Calculated properties

We ran LDA on Sr-doped tetragonal (P42/nmc) ZrO2 with Sr on 6.25% of cation sites and compensating vacancies on 3.12% of O sites (in-plane lattice fixed to the polar phase's (111) plane at 0% biaxial strain, most stable orientation of this phase, one Zr30Sr2O62 special quasirandom structure) (remark: the same calculation in r2SCAN+rVV10 missed its lab check) and found that its energy relative to the polar orthorhombic Pca2_1 film is -28.2 meV per formula unit.

We ran LDA on La- and Mo-codoped o-HfO2 (Pca2₁), La at 12.5% and Mo at 6.25% of the cation sublattice (fully relaxed, single Hf26La4Mo2O64 SQS) (remark: not checked against measurements) and found that its average high-frequency dielectric constant ε∞ is 5.40.

We ran rev-vdW-DF2 on Si2H6* + Cl* → SiH3SiH2* + HCl* on Si-terminated tetragonal WSi2(112) at a precoverage of 8.0 Cl/nm² (cell cross-section 1.24 nm^2) (remark: this method missed its lab check on clean surfaces' barriers; the layer has a lower arrangement that the search missed; the barrier may be too high, as the path starts above the reactants' lowest state; the surface itself rearranges; the layer rearranges into a higher form than its reference, and a lower one may exist; may include a further rebuilding of the surface) and found that its ΔΔE_TS (covered − clean, each vs. gas phase) is 1.63 eV.

We ran r2SCAN on an In atom (bonded to 6 O; 3.78 Å from the defect) at an O vacancy holding one H (charge -1; as H on metal; the missing O was bonded to 2 In and 2 Zn; nearest metals Zn at 1.9 Å, In at 2.1 Å, Zn at 2.4 Å, In at 2.5 Å and Zn at 2.9 Å) in indium zinc oxide (amorphous, 1 In per 2 Zn) (remark: such values missed their lab check, which had only other elements; a learned potential made the glass; it may ionize in a larger cell; metals trap two of the electrons, and in HSE06 such forms are almost never as stable as charge +1; includes a lasting rearrangement of the glass; the sign means little, as η is near 1) and found that its C_Q (e²qQ/h) of ¹¹⁵In is 101 MHz and its quadrupolar asymmetry is 0.93.

When a free-standing 1.43 nm thick (112) film of Pt2Si (diplatinum silicide) [I4/mmm] (7-monolayer film, J ∥ [11-1], 300 K) is calculated with r2SCAN (remark: not checked against measurements), the conductance per unit width in the ballistic limit (Fermi energy shifted by -0.2 eV) is 10.4 G₀/nm, the conductance per unit width in the ballistic limit (Fermi energy shifted by -0.1 eV) is 10.2 G₀/nm, the conductance per unit width in the ballistic limit (Fermi energy shifted by +0.1 eV) is 11.9 G₀/nm and the conductance per unit width in the ballistic limit (Fermi energy shifted by +0.2 eV) is 12.8 G₀/nm.

We ran DD-r2SCAN on the (Mo_In + V_In) complex in bixbyite indium oxide (on In bonded to 6 O at 2.18 Å on average and In bonded to 6 O at 2.19 Å on average, magnetization 1 μB per cell at charge +1 and 0 μB per cell at charge 0) (remark: one charge is never the lowest (negative U); such values missed their lab check) and found that its reorganization energy in charge state +1, from the optimized geometry of charge state 0 is 1.12 eV, its HR factor, q = +1, starting at the q = 0 geometry is 35, its effective vibrational energy ħΩ of the charge +1 state along the +1/0 configuration coordinate is 28 meV, its reorganization energy in charge state 0, from the optimized geometry of charge state +1 is 1.23 eV, its HR factor, q = 0, starting at the q = +1 geometry is 34 and its effective vibrational energy ħΩ of the charge 0 state along the +1/0 configuration coordinate is 32 meV.

We ran B3LYP-D4/C-PCM on the SiGe cluster model SiH(GeH3)2-OH in the intermediate state of its Si–O bond-breaking reaction with HF in water (3 further explicit waters, etchant at 1 mol/L, associative path; at this point: adduct) and found that its Si–O distance to the leaving group is 1.725 Å, its Si–F bond distance (new bond) is 1.785 Å and its angle of the new bond relative to the bond to the leaving group is 86 deg.

We ran PBEsol on HSE06 geometries on phosphorus incorporated on the carbon sublattice complexed with vanadium incorporated on the silicon sublattice in 4H-silicon carbide [P63mc] (4H polytype, charge +1, spin 1/2, on the quasi-cubic site of C and the quasi-cubic site of Si, about Cs symmetry, nucleus: V with 4 C at 1.89 to 2.40 Å, 1 P at 2.31 Å and 1 Si at 2.63 Å, part of the defect and with the most spin) (remark: not checked against measurements) and found that its ⁵¹V quadrupolar coupling constant is 4.83 MHz.

When a single germanium vacancy near the boundary between SiO2 and (001) Si0.5Ge0.5 pseudomorphically strained to silicon (Si0.5Ge0.5 side of interface 2, d = 2.0 Å, NN = 1 Ge + 3 Si) is calculated with HISS (remark: one site in one model; shallow levels aren't counted; the defect moves or rebonds away from this site; includes a wider rearrangement of the stack), the sole stable charge state within the Si0.5Ge0.5 band gap is 0.00 e.

We ran LDA on r2SCAN+rVV10 geometries on a short-circuited TiN(111)/Hf0.5Zr0.5O2(001)/TiN(111) capacitor with a polar Pca2_1 film and Ti-terminated electrodes (8 cation planes thick, ordered alloy, rock-salt TiN strained to fit the film, abrupt single-domain model, polarization counted from cubic fluorite, with 1/2 N added for each outermost cation at its top interface, at the bottom electrode) (remark: the same calculation in r2SCAN+rVV10 missed its lab check; a band edge is near the Fermi level in r2SCAN+rVV10, so carriers may spill into the film; electrons in the film probably pin an interface's barrier; includes any change in the interface's bonding) and found that its n-type Schottky barrier for P away from the electrode relative to P toward it is 0.41 eV.

When the dissociation of adsorbed CH3C(CH2)NH2 into adsorbed CH3C(CH)NH2 and H on Pt(111) is calculated with RPBE//rev-vdW-DF2 (remark: not checked against measurements), the reaction energy at infinite separation of the adsorbed species is 0.28 eV.

When an O atom (bonded to 1 P at 1.54 Å and 1 Al at 1.79 Å with an angle of 119°; bonded to the added P; 0.7 Å into the amorphous Al2O3 from the interface) at P on In's site (charge +2; 0.4 Å into the InP from the interface) in a stack of In-terminated InP(001) capped with Al2O3 is calculated with PBEsol ΔSCF on HSE06 geometries (remark: atoms' shifts narrowly missed their lab check; one small model of the interface; includes a wider rearrangement of the stack; atoms move off their sites), the O 1s binding energy shift relative to the average inside the defect-free amorphous Al2O3 is 1.54 eV, the initial-state (IS) core-level shift ΔEIS of O 1s, with the mean binding energy inside the defect-free amorphous Al2O3 taken as zero is 1.77 eV and the core-hole relaxation contribution to the O 1s chemical shift vs. the defect-free a-Al2O3 interior average is -0.23 eV.

We ran r2SCAN on HSE06 geometries on the (Li_Ga + P_N) complex in GaN (gallium nitride) (charge -1, spin 1/2, about C3v symmetry, nucleus: Li with 3 N at 1.95 to 1.96 Å, 1 P at 2.37 Å and 3 Ga at 2.69 Å, part of the defect, 2.37 Å from the atom with the most spin) and found that its a_iso(⁷Li) is -3.87 MHz, its lithium-7 axial hyperfine parameter (A∥ − a_iso)/2 is 2.06 MHz, its nuclear quadrupole coupling constant of lithium-7 is -0.38 MHz and its spin-up minus spin-down electron count in the atom's Voronoi cell is 0.040 electrons.

We ran HSE06 on interstitial Cl in non-crystalline In-Ga oxide of metal ratio In:Ga = 1:2 (average over sites) (remark: a learned potential made the glass; not checked against measurements; a lower hop is often missed; one hop doesn't show how mobile it is) and found that its minimum hopping barrier Eb of Cl in charge state -1 is 1.47 eV.

When an O atom (bonded to 2 In and 2 Zn; 3.04 Å from the defect) at an O vacancy holding one H (charge -1; as H on metal; the missing O was bonded to 3 In and 1 Zn; nearest metals In at 1.7 Å, Zn at 1.7 Å, In at 2.1 Å, In at 2.5 Å and Ga at 3.6 Å) in non-crystalline InGaZnO4 is calculated with HSE06 on r2SCAN geometries (remark: such values missed their lab check; a learned potential made the glass; it may ionize in a larger cell; metals trap two of the electrons, and in HSE06 such forms are almost never as stable as charge +1), the ¹⁷O quadrupole coupling constant (C_Q) is 3.22 MHz.

We ran PBEsol on r2SCAN geometries on an additional cobalt atom in the amorphous TiSi2O6 matrix (in charge state +3, EF = (E_VBM + E_CBM)/2, averaged over the most favourable site per cell) (remark: not checked against measurements; a learned potential made the glass) and found that its E_sol (ref. bulk Co) is 2.98 eV and its solution energy relative to a free Co atom is -2.85 eV.

When the reaction Si3H8* → SiH3SiH2SiH2* + H* on Si-terminated PtSi(011) (axes b < a < c) precovered with 15.8 Si per nm² (cell cross-section 1.58 nm^2) is calculated with r2SCAN+rVV10//rev-vdW-DF2 (remark: the same calculation in rev-vdW-DF2 missed its lab check on clean surfaces' barriers; the search may have missed a lower arrangement of the layer), the activation energy from the adsorbed reactant is 0.72 eV and the transition-state energy relative to the gas-phase reactant is 0.18 eV.

We ran r2SCAN+rVV10//rev-vdW-DF2 on the reaction Al(C2H5)2(acac)* → Al(C2H5)(acac)* + C2H5* on Al/Cu-terminated θ-CuAl2(101) (acac: acetylacetonate) (remark: the same calculation in rev-vdW-DF2 missed its lab check; the saddle has no imaginary mode on a rigid slab; the surface itself rearranges; the barrier may be too low, as DFT didn't follow the whole path; the barrier may be far too high, as the path may not begin at the reactant's lowest pose) and found that its activation energy from the adsorbed reactant is 1.05 eV and its transition-state energy relative to the gas-phase reactant is -0.33 eV.

When a free-standing (100) film of 6 cation layers cut from polar orthorhombic (Pca21) Hf0.5Zr0.5O2 (polar axis c, Hf and Zr in alternate planes, 1×2 cell, bare, doped with 1 Be for Hf and 1 O vacancy per 51 Å² cell, dopants in the middle layers) is calculated with r2SCAN+rVV10 (remark: not checked against measurements; the doped film is only metastable; includes a rearrangement of a face), the energy of solution per Be ion, wurtzite BeO taken up, monoclinic HfO2 given off is 3.302 eV per Be.

When a germanium vacancy near the interface of HfO2/SiO2 on Si0.75Ge0.25(001) coherently strained to Si (1.7 Å into Si0.75Ge0.25 from interface 4, lower (001) face of Si0.75Ge0.25 against SiO2, site bonded to 4 Si) is calculated with HSE06 (remark: one site in one model; one charge is only metastable; the defect moves or rebonds away from this site; its rebonding leaves an atom further out short of a bond; not converged with the cell's size; this method missed its lab check), the Et − Ev (+2/+1), Si0.75Ge0.25 is -0.24 eV, the EC − Et (+2/+1, Si0.75Ge0.25) is 1.15 eV, the +2/+1 trap level above the valence band edge of amorphous HfO2 is 3.26 eV, the depth of the (+2/+1) defect level below the conduction band edge of amorphous HfO2 is 2.30 eV, the +2/+1 trap level above the valence band edge of amorphous SiO2 is 3.83 eV and the depth of the (+2/+1) defect level below the conduction band edge of amorphous SiO2 is 3.65 eV.

We ran ωB97M-V//ωB97X-D3(BJ) on gaseous AlCl2(hmds) (name: (bis(trimethylsilyl)amido)dichloroaluminium) and found that its IP_vert is 9.10 eV.

When the (C_O + Cu_i) complex in low quartz (silica) (energetically preferred configuration in each charge state) is calculated with DD-r2SCAN (remark: the spin is unsure; not checked against measurements), the (+1/0) level relative to the valence band maximum is 5.04 eV, the pressure coefficient of the (+1/0) transition level relative to the valence band maximum is 56 meV/GPa and the pressure coefficient of the energy separation from the (+1/0) level up to the CBM is 73 meV/GPa.

When Ca- and Ta-codoped o-Hf0.5Zr0.5O2 (Pca2₁), Ca at 3.12% and Ta at 6.25% of the cation sublattice (fully relaxed, single Zr15Hf14Ta2CaO64 SQS) is calculated with r2SCAN+rVV10, the mean BEC of Ta is 6.24 e, the mean BEC of Hf is 5.26 e, the mean BEC of Zr is 5.33 e, the mean BEC of Ca is 2.58 e and the mean BEC of O is -2.64 e.

When an unsupported 12-cation-layer (011) slab cleaved from ferroelectric o-ZrO2 (Pca21) (polar axis [001], coverage of 3 H2O per 38 Å² on each face, with 1 H⁺ per 38 Å² shifted from the positive face to the negative face) is calculated with PBEsol on r2SCAN+rVV10 geometries (remark: not checked against measurements), the surface energy γ (mean of both faces, relative to the crystal and free H2O at 0 K) is -0.24 J m-2 and the formation energy relative to monoclinic P21/c bulk and gas-phase H2O at 0 K is 4.1 meV per cation.